First-principles data

rhombohedral CsNa₆Au₂ (R3̄m)
functional: r2SCAN+rVV10
bulk modulus K: 12 GPa

Sc5N4 (C2/m)
functional: PBEsol
density ρ: 4.14 g/cc
energy above the convex hull of competing phases: 8 meV atom⁻¹
electronic density of states at the Fermi level N(E_F): 0.27 per eV per atom

Bi2CdO4 (I41/amd)
functional: r²SCAN
calculated E_g: 3.32 eV

trigonal rubidium hexafluorogermanate
functional: r²SCAN
G: 15 GPa
modulus of elasticity in tension: 40 GPa

GeMoO2 (P-1), (001) surface
functional: r²SCAN
workfunction: 4.23 eV

monoclinic Pd₆Au₃Ga (P2₁/m)
functional: r²SCAN
calculated E_g: 0.00 eV

hexagonal Hf₅NiAl₃ (P6₃/mcm)
functional: r²SCAN
total magnetic moment per atom: 0.20 μ_B/atom

Pd4Cu3 (C2/m), (31-1) surface
functional: r²SCAN
surface energy γ: 1.53 J m⁻²